First-principles data

| compound | space group | system | theory | remark | formation energy E_f [eV] |
|---|---|---|---|---|---|
| PbZrS2F2 | - | neutral Zr-on-Pb antisite in a sheet, 24-atom cell, from the pure elements | PBE | doubtful: it includes the strain energy of another functional's geometry | -0.64 |
| monoclinic ordered Hf0.75Zr0.25S1.25Se0.75 | Pm | neutral selenium-site vacancy (site 3 of 3), 36-atom cell, from the pure elements | PBE+D3(BJ) | - | 3.17 |
| trigonal CdSiMoO6 | P312 | neutral molybdenum self-interstitial, 27-atom cell, from the pure elements | PBE | doubtful: it includes the strain energy of another functional's geometry | 2.51 |
| trigonal ordered ZrS0.5Se0.75Te0.75 | P3m1 | neutral selenium-site vacancy (site 3 of 3), 48-atom cell, from the pure elements | r2SCAN+rVV10 | - | 2.63 |
| BaPtP | P213 | neutral C interstitial, 24-atom cell, from the pure elements | PET-OMat-S (machine-learned potential) | - | 2.34 |
| zircon-type LuPO4 | I41/amd | neutral O vacancy, 36-atom cell, from the pure elements | PBE | doubtful: it includes the strain energy of another functional's geometry | 4.59 |
| tetragonal In6P3As2Sb | P-4m2 | neutral arsenic-on-indium antisite defect (site 1 of 3), 24-atom cell, from the pure elements | PBEsol | doubtful | 1.74 |
| trigonal ordered Mg0.5Zn0.5O | P3m1 | neutral oxygen self-interstitial, 36-atom cell, from the pure elements | r2SCAN+D3(BJ) | - | 1.70 |
| monoclinic MoNbTiSi6 | P2 | neutral niobium-site vacancy, 36-atom cell, from the pure elements | PBEsol | - | 3.88 |
| orthorhombic MnRb2S2 | Ibam | neutral manganese-site vacancy, 30-atom cell, from the pure elements | PET-OMat-S (machine-learned potential) | not the ground state | 1.18 |
| orthorhombic ordered Hg0.25Zn0.75Se0.5Te0.5 | Pmm2 | neutral tellurium-site vacancy (next to 2 Hg and 2 Zn), 32-atom cell, from the pure elements | MACE-MPA-0+D3(BJ) (machine-learned potential) | - | 1.44 |
| rock-salt YSb | Fm-3m | neutral lithium in an interstitial position, 32-atom cell, Y-rich | vdW-DF2 | doubtful: it includes the strain energy of another functional's geometry | 0.73 |
| triclinic Mo2WNbS8 | P1 | neutral hydrogen in an interstitial position, 24-atom cell, from the pure elements | PET-OMAD-S (machine-learned potential) | doubtful: it includes the strain energy of another functional's geometry | -0.02 |
| monoclinic AlYSc2O6 | Cm | neutral yttrium-on-scandium antisite defect (site 1 of 2), 30-atom cell, from the pure elements | MACE-MPA-0+D3(BJ) (machine-learned potential) | - | 0.54 |
| monoclinic ordered In0.4Ga0.2Al0.4P | Cm | neutral indium-on-aluminum antisite defect (site 1 of 2), 30-atom cell, from the pure elements | LDA | doubtful: it includes the strain energy of another functional's geometry | 0.66 |
| WS2 | - | neutral sulfur-on-tungsten antisite defect in a sheet, 36-atom cell, S-rich | PET-OMat-S (machine-learned potential) | - | 3.31 |
| PtS2 | - | neutral platinum-site vacancy in a sheet, under +2% of biaxial strain in its plane, 36-atom cell, S-rich | PBE | doubtful: it includes the strain energy of another functional's geometry | 2.89 |
| rhombohedral ordered In0.5GaAl0.5O3 | R3 | neutral indium-site vacancy, 40-atom cell, from the pure elements | PBE | - | 7.39 |
| WMoSi4 | P21/m | neutral W vacancy, 24-atom cell, from the pure elements | r²SCAN | - | 3.49 |
| trigonal MgSiN2 | P3m1 | neutral silicon-site vacancy, 36-atom cell, from the pure elements | PBEsol | - | 7.46 |
| trigonal SnSi2Ge3 | P3m1 | neutral tin self-interstitial, 24-atom cell, from the pure elements | r²SCAN | doubtful: it includes the strain energy of another functional's geometry | 4.46 |
| tetragonal Fe2SrAs2 | I4/mmm | neutral strontium-site vacancy, 25-atom cell, from the pure elements | PET-OMat-S (machine-learned potential) | - | 2.47 |
| anti-La2O3-type Mg3Sb2 | - | neutral antimony-site vacancy, 45-atom cell, Mg-rich | PBEsol | doubtful | 1.22 |
| hexagonal Ga2InP3 | P6_3mc | neutral phosphorus-site vacancy (next to 1 Ga and 3 In), 36-atom cell, from the pure elements | PBEsol | - | 2.00 |
| orthorhombic Nb2CN | Pmm2 | neutral hydrogen in an interstitial position, 32-atom cell, from the pure elements | PBE | - | 0.09 |
| Cu2Ga2S3Se | C2 | neutral Cu vacancy, 32-atom cell, from the pure elements | PBEsol+D3(BJ) | doubtful: it includes the strain energy of another functional's geometry | 0.57 |
| monoclinic ordered Ge0.5Si0.5O2 | Pc | neutral germanium-on-silicon antisite defect, 24-atom cell, from the pure elements | PBE+D3 | doubtful: it includes the strain energy of another functional's geometry | 3.37 |
| rhombohedral GaS | R-3m | neutral gallium-site vacancy, under +2.4% of biaxial strain in the (0001) plane, 52-atom cell, S-rich | PET-OMat-S+D3(BJ) (machine-learned potential) | - | 0.77 |
| defect chalcopyrite Ga2ZnS4 | - | neutral sulfur self-interstitial, 35-atom cell, from the pure elements | r²SCAN | - | 2.11 |
| Cd2PCl | R3m | neutral Cl-on-P antisite, 28-atom cell, from the pure elements | PBEsol | - | -1.74 |
| HfSn2Se6 | C2/m | neutral Se interstitial, 27-atom cell, from the pure elements | PBE+D3(BJ) | - | 0.92 |
| chalcopyrite AgGaS2 | I-42d | neutral Ag vacancy, 32-atom cell, from the pure elements | PET-OMat-S+D3(BJ) (machine-learned potential) | - | 0.56 |